First-principles data

At the PBEsol level, Ta6FeGa2 (space group P-62m, no. 189) shows a calculated band gap of 0.0 eV.

According to PBEsol, Sr6Se2TeS3 (space group Cm, no. 8) (remark: doubtful: it relaxed to a cell whose proportions differ from the given one's by over 8%) has a volume of 29 Å³/atom.

In the lab, undoped In2O3 (cubic, Ia-3) shows a band gap of 2.8 eV. At the PBEsol0 level, the point defect Ag(In) (site 1 of 2) in bixbyite In2O3 (space group Ia-3, no. 206) (1-in-16 replacement) shows a calculated widest gap near the Fermi level of 2.896 eV, a calculated gap between filled and empty levels of 2.896 eV, a net spin moment of the cell of 2 μB and a largest spin moment on one atom of 0.840 μB.

At the r²SCAN level, ordered Al0.125In0.875P0.25Sb0.75 (space group Pm, no. 6) shows a volume of 32 Å³/atom.

According to r2SCAN+D4, an ultrathin sheet of CuAsF5 (space group C2/c, no. 15) (1-layer) (remark: not the ground state) has an electron affinity of 6.9 eV.

At the r2SCAN+rVV10 level, the (10-11) AlB2-type MgB2 surface (6.3 Å thick film) shows a surface energy of 2.2 J/m2.

According to PBEsol, the (001) Ti3Nb2 surface (space group I4/mmm, no. 139) (14.5 Å thick film) has a density of states within about 0.2 eV of the Fermi level of 1.677 states/eV per atom.

According to r2SCAN-L, the (10-11) surface of V4Cr (space group R-3m) (13.8 Å film) (remark: doubtful: it includes the strain energy of another functional's geometry) has a surface energy of 2.9 J/m2.

At the EAM (force field) level, the (11-20) Co3Pt3Ni surface (space group R3m, no. 160) (6.6 Å thick film) shows a surface energy of 2.4 J/m2.

According to LDA, the (001) ordered RuGe0.5Si0.5 surface (space group P21, no. 4) (14.3 Å thick film) has a work function of 4.8 eV.

According to r²SCAN, the (001) CaLaSe2 surface (space group I41/amd, no. 141) (11.9 Å thick film) has a surface energy of 0.5 J/m2.

At the HSE06 level, the point defect Ga(Al) (site 4 of 6) in Co7Al12 (space group P-1, no. 2) (1-in-24 replacement) (remark: doubtful: it includes the strain energy of another functional's geometry) shows a substitution energy of 0.3 eV.